Calculated properties

Crystal & Symmetry & Case & Functional & Calculated max. energy gap near E$_F$ [eV] & Calculated gap between the highest occupied and lowest unoccupied levels [eV] \\
\hline
phosphorus pentabromide & #57 & - & DFT (LDA) & 1.807 & 1.807 \\
Ga$_2$Al$_3$As$_2$Sb$_3$ & #160 & indium substitutional on aluminum (next to 3 As and 1 Sb), 1/12 substitution & DFT-HSE06 & 0.445 & 0.445 \\